Computed values

Formula  Space group  Functional  Remark  Result
lithium metaniobate  P4/mbm  GGA-PBEsol  doubtful: it includes the strain energy of another functional's geometry  relative energy E_rel (reference: R3c structure) 97.86 meV per atom
CoFe  Cmmm  r²SCAN  doubtful: it includes the strain energy of another functional's geometry  energy relative to the CsCl-type phase 94.53 meV per atom